compound; system; method; remark; reaction energy relative to isolated adsorbed species, without coadsorbate interactions [eV]
reaction Ru(chd)(CO)2* → Ru(CO)2* + chd* on Ru(10-11); chd: 1,3-cyclohexadiene; r2SCAN+rVV10//rev-vdW-DF2; this method puts whole depositions too far uphill; -0.68